compound & space group & system & method & remark & result \\
\hline
Sc$_{3}$TaNb$_{2}$C$_{6}$(010) surface & C2/m & 9.5 Å film & vdW-DF2 & doubtful: it includes the strain energy of another functional's geometry & surface energy 2.7 J m⁻² \\
MoPt2-type WPt$_{2}$ & - & Na$_\text{W}$ defect, 1 in 9 & r2SCAN meta-GGA & - & ΔE$_{sub}$ 1.3 eV \\